Calculated properties

Calculations on ordered NiGe<sub>0.5</sub>Si<sub>0.5</sub> [Pmn2<sub>1</sub>] with AM05 yield a formation energy per atom of -0.49 eV/atom.

Calculations on TaNb$_{3}$AsN$_{3}$ [Pmm2] with DFT (PBEsol) yield a formation energy per atom of -0.92 eV/atom.

With WC, we obtain for Ba3SiSe4O [R3m] (remark: doubtful: it includes the strain energy of another functional's geometry) a formation energy per atom of -1.80 eV/atom.

With r2SCAN meta-GGA, we obtain for Cu<sub>4</sub>Au [I4/m] a formation energy per atom of -0.02 eV/atom.